DFT results

Q: What does DFT (LDA) give for MoPd2Ir (Cmcm)?
A: The atomic volume is 14.2 Å3/atom.

Task: estimate the DFT (r2SCAN) result for AlBP$_2$ (P$\bar{4}$m2, no. 115) (-1.5% uniaxial strain along [110]).
Answer: unit-cell edge length a 3.470 Å, c-axis length 5.226 Å, density 2.632 g/cc, average nearest-neighbor distance ⟨d$_{NN}$⟩ 2.114 Å, shortest center-to-vertex distance in the Al coordination polyhedron 2.307 Å and longest Al bond length in the first coordination shell 2.307 Å

Task: estimate the DFT (PBEsol) result for Al$_3$InZn$_2$O$_8$ (R$\bar{3}$m, no. 166).
Answer: atomic volume 10.2 Å3/atom

Q: What does GAM give for CaZn2GaSi (I-4m2)?
A: The electronic DOS in a window of about ±0.2 eV centered on the Fermi energy is 0.177 states/eV per atom.

Task: estimate the DFT (PBEsol) result for TlHGeF$_6$ (P1, no. 1) (on the lattice of TlHSnF6) (remark: without LO-TO splitting).
Answer: ω$_{max}$(Γ) 2174 cm⁻¹

Q: What does hybrid DFT (HSE06) give for ordered Mo$_{0.25}$W$_{0.75}$ (Immm, no. 71)?
A: The lowest q = 0 optical phonon frequency ν$_{opt}$ (minus sign if imaginary) is 130.8 cm⁻¹.

Task: estimate the r2SCAN+D3(BJ) result for TiSnPtS6 (R3) (+2.4% biaxial strain in the (0001) plane, other dimensions held) (remark: doubtful: the cells may differ in a second way, such as a distortion that only some of them made, so their differences needn't come from the stated change).
Answer: lowest q = 0 optical phonon frequency ν$_{opt}$ (minus sign if imaginary) 52.11 cm⁻¹

Task: estimate the DFT (LDA) result for L12 Au$_3$Ni.
Answer: formation enthalpy 0.08 eV per atom

Q: What does rVV10 give for CoSF (P3m1, no. 156) (remark: without LO-TO splitting)?
A: The ω$_{max}$(Γ) is 461 cm⁻¹.

Q: What does DFT (PBEsol) give for KLaSe2 (R-3m) (on the lattice of RbLaSe2)?
A: The electron effective mass is 0.66 mₑ.

Task: estimate the DFT (PBEsol) result for TiCu$_4$Te$_2$S$_2$ (Fmm2, no. 42).
Answer: atomic volume 19.7 Å3/atom

Task: estimate the vdW-DF-C09 result for PdBaGe$_3$ (I4mm, no. 107).
Answer: formation enthalpy -0.67 eV per atom

Task: estimate the GW (G₀W₀@HSE06) result for SnAg$_2$BaS$_4$ (I222, no. 23) (-2.4% uniaxial strain along [010]).
Answer: theoretical lowest direct band-gap energy E$_{dir}$ 2.511 eV

Task: estimate the DFT (LDA) result for KNaHOCl (Pm).
Answer: theoretical E$_g$ 3.65 eV

Task: estimate the DFT (PBEsol) result for Ga$_2$Mg$_3$O$_6$ (R3m, no. 160).
Answer: lowest q = 0 optical phonon frequency ν$_{opt}$ (minus sign if imaginary) 62.11 cm⁻¹, relative permittivity ε$_r$ (electronic contribution, averaged over directions) 3.652, directionally averaged long-wavelength refractive index 1.911 and signed birefringence (n$_ε$ − n$_ω$) -0.061

Q: What does DD-PBE0 give for Pb2ZnSe3 (Cc) (on the lattice of Cd2ZnSe3)?
A: The theoretical lowest direct band-gap energy E$_{dir}$ is 1.297 eV.